Simulation summary

GaB3N2P2 [Pmm2] by rVV10 => cell volume per atom 14 Å3/atom
Cd4SSeTe2 [Pm], +1% uniaxial strain along [010] by DFT-HSE06 => theoretical smallest direct gap 0.667 eV
RuBN<sub>2</sub> [No. 187], with the lattice vectors of FeBN<sub>2</sub> by DFT-PBE => Fermi-level density of states 0.201 states/eV per atom, Fermi velocity averaged over the Fermi surface 6.846 10⁵ m/s
ScIn<sub>2</sub>P<sub>2</sub>As [No. 187], pressurized to 1.5 GPa by DFT-PBE => DOS near E<sub>F</sub> (about ±0.2 eV) 0.146 states/eV per atom